First-principles data

C-type yttria, H–vacancy complex (H(i)–V(Y)), charge state -2, at the Y site coordinated by 6 O at 2.25–2.33 Å
functional: r²SCAN
remark: such values missed their lab check, which had only other elements
initial-state Y 3d core-level shift (CLS, binding-energy scale) from pristine bulk for one atom in the shell 4.0 Å from the defect center, higher in value of the shell's 2 site classes: -0.75 eV